Simulation summary

At the ωB97M-V//r²SCAN+rVV10 level, the reaction AlH3(NMe3) → AlH3* + NMe3 (AlH3(NMe3) = trihydrido(trimethylamine)aluminium) at a full inhibitor layer of (dimethylamino)trimethylsilane (bound by SiMe3(NMe2) + H* → SiC3H9* + C2H7N; 2.8 per nm²), less one molecule per cell, on amorphous SiO₂ with 4.1 OH/nm² (1.45 nm² cell) (remark: not checked against measurements; one patch of a glass that a learned potential made; the slab has a lower form) shows a reaction energy (from the separated reactants to the separated products) of 0.51 eV. At the HSE06-D3(BJ)//r²SCAN+rVV10 level, the reaction O-H* + Ru(acac)2(CO)2 → O-Ru(acac)(CO)2* + Hacac (Ru(acac)2(CO)2 = bis(acetylacetonato)dicarbonylruthenium) on amorphous Al2O3 with 7.2 OH per nm² (2.22 nm² cell) (remark: r2SCAN+rVV10 missed its lab check on barriers; one patch of a glass that a learned potential made; the slab has a lower form) shows an activation barrier (from the adsorbed state) of 1.68 eV and a transition-state energy (relative to the separated reactants) of 0.10 eV. According to transition-state theory on optB88-vdW//r²SCAN+rVV10, the reaction Hf(OiPr)4 → Hf(OiPr)3* + OiPr* (Hf(OiPr)4 = tetraisopropoxohafnium) at a full inhibitor layer of acetic acid (bound by AcOH → C2H3O2* + ½ H2; 6.7 per nm²), less one molecule per cell, on clean Cu(111) (1.48 nm² cell, gas at 10 Pa) (remark: not checked against measurements; the inhibitors move aside, over an unknown barrier; with estimated vibrations) has a log10 of the rate constant of the reaction from the adsorbed state in s⁻¹ (250 °C) of 0.4. At the optB88-vdW//r²SCAN+rVV10 level, the reaction MoCl5 → MoCl4* + Cl* at a full inhibitor layer of (dimethylamino)dimethyl(3,3,3-trifluoropropyl)silane (bound by SiMe2(C2H4CF3)(NMe2) → SiC6H13NF3* + CH3*; 1.3 per nm²), less one molecule per cell, on clean W(110) (1.48 nm² cell) (remark: not checked against measurements; a higher saddle may lie on the way; an unconfirmed saddle) shows a transition-state energy (relative to the separated reactants) of -5.67 eV, an activation barrier (from the adsorbed state) of 0.10 eV and a shift of the transition-state energy by the inhibitor (inhibited less uninhibited surface, each at its best site) of 0.33 eV. According to r²SCAN+rVV10, HfCl4 adsorbed on a full inhibitor layer of methanethiol (bound by MeSH + OH* → CH3S* + H2O; 3.3 per nm²), less one molecule per cell, on amorphous HfO₂ with 6.7 OH/nm² (1.19 nm² cell) (remark: one patch of a glass that a learned potential made) has a shortest distance from the molecule's Cl to the surface's H of 2.10 Å, a shortest distance from the molecule's Cl to the surface's Hf of 3.00 Å, a shortest distance from the molecule's Hf to the surface's O of 2.10 Å, a height of the precursor's Hf above the undisturbed layer's top heavy atom of -1.8 Å and a net Bader charge of the adsorbed molecule of -0.10 e. At the transition-state theory on r²SCAN+rVV10 level, TiI4 adsorbed on a full inhibitor layer of aniline (bound by aniline → C6H6N* + ½ H2; 4.5 per nm²), less one molecule per cell, on bare (100) face of TiN (1.78 nm² cell) (remark: not checked against measurements; with estimated vibrations) shows a Arrhenius activation energy of molecular desorption (400 °C) of 0.58 eV, a log10 of the prefactor of molecular desorption in s⁻¹ (400 °C) of 17.4, a log10 of the rate constant of molecular desorption in s⁻¹ (250 °C) of 11.8 and a log10 of the rate constant of molecular desorption in s⁻¹ (400 °C) of 13.0. At the transition-state theory on optB88-vdW//r²SCAN+rVV10 level, the reaction Ru(EtCp)2 → Ru(EtCp)* + EtCp* (Ru(EtCp)2 = bis(ethylcyclopentadienyl)ruthenium) at a full inhibitor layer of butanethiol (bound by BuSH → C4H9S* + ½ H2; 7.0 per nm²), less one molecule per cell, on clean Rh(111) (0.99 nm² cell, gas at 10 Pa) (remark: not checked against measurements; a surface atom is drawn up, over an unknown barrier; from a constrained structure, not a true saddle; its electronic state is in doubt; r2SCAN+rVV10's magnetism here may be an artefact; the final products' energy is unknown; the reference layer relaxed to a lower form; with estimated vibrations) shows a log10 of the net rate per site in s⁻¹, ignoring competing reactions (150 °C) of -54.4, a log10 of the net rate per site in s⁻¹, ignoring competing reactions (250 °C) of -44.2 and a log10 of the net rate per site in s⁻¹, ignoring competing reactions (350 °C) of -37.3. According to rev-vdW-DF2//r²SCAN+rVV10, the reaction Hf(NO3)4 → HfN4O12* (with its ring open) at a full inhibitor layer of acetylacetone (enol) (bound by Hacac → C5H7O2* + ½ H2; 2.5 per nm²), less one molecule per cell, on bare Ru(0001) (1.57 nm² cell) (remark: not checked against measurements; other bonds change too; the true top may be higher) has a transition-state energy (relative to the separated reactants) of -4.20 eV. At the transition-state theory on optB88-vdW//r²SCAN+rVV10 level, (tert-butylimido)tris(dimethylamido)tantalum adsorbed on a full inhibitor layer of butanethiol (bound by BuSH → C4H9S* + ½ H2; 5.9 per nm²), less one molecule per cell, on clean Mo(110) (1.54 nm² cell, gas at 10 Pa) (remark: not checked against measurements; its electronic state is in doubt; with estimated vibrations) shows a log10 of the equilibrium fractional coverage by the intact molecule, ignoring reactions (250 °C) of -7.4. At the transition-state theory on rev-vdW-DF2//r²SCAN+rVV10 level, the reaction O-H* + Ru(tmm)(CO)3 → O-Ru(CO)3(tmm·H)* (Ru(tmm)(CO)3 = tricarbonyl(trimethylenemethane)ruthenium) on OH- and H-passivated Si(100)-(2×1) with one of each on every dimer and the OH groups lined up on a single side of the row (1.18 nm² cell, gas at 10 Pa) (remark: this method missed its lab check on sticking probabilities; the product can fall back, so it assumes a further step that takes 1 s) shows a log10 of the net rate per site in s⁻¹, ignoring competing reactions (150 °C) of -9.5, a log10 of the net rate per site in s⁻¹, ignoring competing reactions (250 °C) of -10.3, a log10 of the net rate per site in s⁻¹, ignoring competing reactions (350 °C) of -10.9 and a log10 of the net rate per site in s⁻¹, ignoring competing reactions (450 °C) of -11.3. According to rev-vdW-DF2//r²SCAN+rVV10, MoCl5 adsorbed on Si₀.₅Ge₀.₅(100) surface in which each Si–Ge dimer has OH on Si and H on Ge, with the OH alternating between the two sides of the row (1.22 nm² cell) (remark: not checked against measurements; one random arrangement of the alloy) has a molecular adsorption energy (negative if bound) of -1.45 eV. At the transition-state theory on rev-vdW-DF2//r²SCAN+rVV10 (no better than guessing on published processes) level, the initial uptake of dicarbonyl(cyclopentadienyl)(ethyl)ruthenium with no inhibitor on clean TiN(100) vs. a-SiO₂ with 4.1 OH/nm² (precursor at 10 Pa) (remark: this method missed its lab check on sticking probabilities; first steps on ideal surfaces, not a film's selectivity; one patch of a glass that a learned potential made; the limits are for a further step that takes 1 s or no time; the slab has a lower form; this approach missed its lab check on selectivity; uptake on SiO2 is rough; uptake on TiN(100) may be too high) shows a lower limit of log10 of the uptake rate on TiN(100) over that on SiO2 (150 °C) of 2.7, a lower limit of log10 of the uptake rate on TiN(100) over that on SiO2 (250 °C) of 2.4, a upper limit of log10 of the uptake rate on TiN(100) over that on SiO2 (150 °C) of 4.8 and a upper limit of log10 of the uptake rate on TiN(100) over that on SiO2 (250 °C) of 3.5.